Calculated properties

B3LYP-D4/C-PCM predicts that the aqueous Ge(OH)-OGeOH + HF reaction (Ge–O cleavage, GeO cluster model) (with 3 extra explicit water molecules and 1 M etchant, via an associative route) (remark: this method missed its lab check; rough, as its top isn't a saddle) has a Gibbs energy change at 25 °C on going from the structure at the foot of the ωB97M-V barrier to the one at its top of 18.3 kJ mol⁻¹.
B3LYP-D4/C-PCM gives the Si(CH2CH2CF3)(CH3)2-OSiH3 cluster (model of a silylated oxide or low-k film) undergoing Si-O bond scission by water in aqueous solution (model with 3 extra explicit waters, reacting associatively in pure water) (remark: this method missed its lab check) a Gibbs energy change at 25 °C on going from the structure at the foot of the ωB97M-V barrier to the one at its top of 159.4 kJ mol⁻¹.